DFT results

Crystal; Symmetry; Case; Method; Remark; Result
bare (0001)-oriented Ru; -; gain peak (mostly the symmetric stretch of H bonded to Ru and Si) in the infrared difference spectrum (after less before, reacting groups only, field normal to the surface, 20 cm-1 line width) of the step SiH3(NiPr2) → SiH3* + NiPr2*, computational cell 1.0 nm² in area; r²SCAN+rVV10; "such values missed their lab check in r2SCAN+rVV10; the product may have lower forms"; ω_harm 1725 cm^-1
triclinic ordered GeSe0.25S0.75; P-1, triclinic; As-on-S substitution (As(S)), ordered-alloy cell, site 2i, Ge coordination number 3, mean interatomic distance to these Ge atoms 2.44 Å; DD-RSH-CAM; "a charge may not be stable; a further charge may be stable; this method missed its lab check"; q_max (stable charge states) 1 e